Sc6Co3AsP2 [C2]
functional: r2SCAN meta-GGA
density of states within about 0.4 eV of the Fermi level: 0.660 states/eV per atom

orthorhombic Ti2ZrTaW4Si4 [Amm2], on the lattice of Hf2ZrTaW4Si4
functional: DFT (PBEsol)
density of states within about 0.4 eV of the Fermi level: 0.736 states/eV per atom
shear modulus (Hill average): 104.8 GPa
Young's modulus (Hill average): 264.8 GPa
Poisson's ratio (Hill average): 0.263
longitudinal speed of sound in a polycrystal: 5.514 km/s
transverse speed of sound in a polycrystal: 3.127 km/s

rhombohedral Sr3RuO6 [R-3]
functional: r2SCAN meta-GGA
remark: doubtful: the average over energy may be far from the value at the Fermi level itself, and can even change the other way
density of states within about 0.4 eV of the Fermi level: 0.366 states/eV per atom

orthorhombic YLu2Sc3Pd6 [Immm]
functional: DFT (PBEsol)
density of states within about 0.4 eV of the Fermi level: 0.661 states/eV per atom